DFT results

Task: estimate the HSE06 result for Ge_3≡Ge• with added SH near the interface of HfO2 on Ge(001) (0.6 Å into the Ge from interface 2, the lower (001) face of Ge against HfO2) (remark: one site in one model; shallow levels aren't counted; a lower structure may be missing; the passivant also bonds to other atoms; includes a wider rearrangement of the stack; a nearby site is lower; a lower state of another sort isn't counted; its depth differs with its charge).
Answer: stable charge q for E_V ≤ E_F ≤ E_C of Ge 0.00 e

Q: What does r2SCAN give for H interstitial near the Ge(001) interface with GeO2 (0.3 Å into the amorphous GeO2 from interface 2, bonded to 1 O at charge +1, bonded to 1 O at charge -1) (remark: one site in one model; shallow levels aren't counted)?
A: The stable charge q for E_V ≤ E_F ≤ E_C of Ge is 1 e.